First-principles data

| Compound | Symmetry | Case | Theory | Remark | Result |
|---|---|---|---|---|---|
| ScVCr2O6 | R3 | neutral Cr-on-Sc antisite, 40-atom cell | r2SCAN0 | - | calculated largest energy gap near the Fermi level 4.290 eV; calculated energy of the lowest unoccupied state relative to the highest occupied state 4.290 eV; total magnetization of the cell 13 Bohr magnetons; maximum local spin moment 2.639 Bohr magnetons |
| YB6 | Pm-3m | Mg substituting for Y, 1 in 8 | LDA | doubtful: it includes the strain energy of another functional's geometry | energy of substitution 3.19 eV |
| hexagonal scandium iron germanide (ScFe6Ge6) | P6/mmm, no. 191 | (10-11) slab, 7.5-Å-thick slab | PBEsol | not the ground state | E_vac − EF 4.66 eV |
| MgInBi | F-43m | neutral Mg interstitial, 24-atom cell | LDA | - | maximum local spin moment 0.000 Bohr magnetons |
| Y6UO12 | R-3 | N substituting for O (4-fold site), 1 in 24 | OFR2 | doubtful: it includes the strain energy of another functional's geometry | energy of substitution 5.35 eV |
| tetragonal gadolinium iron boride (GdFe2B2) | I4/mmm, no. 139 | - | r²SCAN | - | magnetic moment per atom 1.84 μ_B/atom |
| CaMnAsH | P4/nmm | (100) surface, 7.6 Å film | mBEEF | - | DOS within ~0.2 eV of EF 0.373 states/eV per atom; spin polarisation near the Fermi level 19.94 %; maximum local spin moment 3.377 Bohr magnetons |
| CuSO4 | - | sheet | r2SCAN+D3(BJ)-ATM | - | IP 7.73 eV |
| triclinic intermetallic Mg19Sn2In3 | P1, no. 1 | dopants on mutually distant sites | MACE-MPA-0 (machine-learned potential) | - | pair binding energy (negative = bound) -0.042 eV |
| kesterite Cu2ZnSnSe4 | I-4 | Cr substituting for Sn, 20% Cr | LDA | doubtful: the run may have ended in a false, metastable or unconverged electronic or spin state | total magnetization of the cell 0.000 Bohr magnetons; maximum local spin moment 0.000 Bohr magnetons |
| tetragonal intermetallic NbMnRh6 | P4/mmm, no. 123 | neutral missing rhodium atom (VRh) (site 2 of 2), cell size N_atoms = 32 | SOGGA | - | DOS within ~0.4 eV of EF 1.026 states/eV per atom; spin polarisation near the Fermi level 16.44 %; total magnetization of the cell 12.85 Bohr magnetons; maximum local spin moment 3.435 Bohr magnetons |
| Zr2TiSn2Se10 | P3m1 | neutral Ti-on-Zr antisite (site 2 of 2), 45-atom cell | r2SCANh | - | calculated largest energy gap near the Fermi level 0.866 eV; calculated energy of the lowest unoccupied state relative to the highest occupied state 0.866 eV |
| Zr2Se3Te | C2/m | - | HSE06+D3 | - | volume 27.5 A^3/atom |
| monoclinic ordered MoAs0.75P0.25 | Pm, no. 6 | - | r²SCAN | - | volume 15.8 A^3/atom |
| Ag7Zn2Ga2 | Imm2 | (010) surface, 11.7 Å film | r²SCAN | - | mean distance to the closest neighbouring atom 2.674 Å; distance between the top and bottom atomic planes of the slab 10.40 Å; shortest interatomic distance 2.642 Å |
| yttrium nickel antimonide (YNi2Sb2) | - | (100)-oriented film, ca. 9 Å thick, in the ordered crystal's own setting | PBEsol | - | lattice constant a 4.350 Å; lattice parameter b 9.917 Å; mean distance to the closest neighbouring atom 2.546 Å; vertical height h between the lowest and highest atoms 7.254 Å |
| Hf4NbN4 | I4/m | (001) surface, 9.1 Å film | HSE06 | doubtful: it includes the strain energy of another functional's geometry | surface energy per unit area 1.72 J m-2 |
| trigonal intermetallic YGa3Al2 | P-3m1, no. 164 | (10-10) slab, 3.9-Å-thick slab | PBEsol | doubtful | DOS within ~0.2 eV of EF 0.408 states/eV per atom |
| tetragonal intermetallic ScNi2Zn | P4/mmm, no. 123 | neutral zinc antisite on the nickel site (ZnNi), cell size N_atoms = 32 | HSE06 | - | DOS within ~0.4 eV of EF 0.291 states/eV per atom |
| rhombohedral intermetallic Fe3Co3Ni2 | R-3m, no. 166 | platinum at the nickel position (PtNi), 12.5% Pt doping | r2SCAN+rVV10 | - | DOS within ~0.4 eV of EF 0.878 states/eV per atom; spin polarisation near the Fermi level -68.47 %; total magnetization of the cell 61.15 Bohr magnetons; maximum local spin moment 2.967 Bohr magnetons |
| trigonal ordered Sr0.25Ca0.75Zn2 | P3m1, no. 156 | - | r²SCAN | - | lattice constant a 5.639 Å; unit-cell edge length c 8.782 Å |
| hexagonal Sc3GeN2 | P6_3/mmc, no. 194 | neutral native nitrogen interstitial (N_i), 36-atom cell, μi = μi(pure element) | PET-OMat-S (machine-learned potential) | - | defect formation enthalpy ΔHf 0.05 eV |
| monoclinic intermetallic Sr2Rh2Ga3 | C2/m, no. 12 | ruthenium at the rhodium position (RuRh), substitution level 1/8 | PBEsol | - | energy of substitution 1.10 eV |
| tetragonal platinum aluminum germanide (Pt7AlGe2) | I4/mmm, no. 139 | (1 0 0) slab, 7.9-Å-thick slab | N12 | doubtful: it includes the strain energy of another functional's geometry | surface energy per unit area 1.53 J m-2 |